crystal & case & method & remark & charge state with minimum formation energy at the SnO VBM [e] & stable charge q at the SnO conduction-band edge Fermi level position [e] \\
\hline
an O vacancy with added 2 H near the interface of amorphous Al2O3 on SnO(001) & 2.7 Å into the SnO from interface 1 & TASK & one site in one model; shallow levels aren't counted; the passivant doesn't stay bonded at the defect; includes a wider rearrangement of the stack & 3 & 2 \\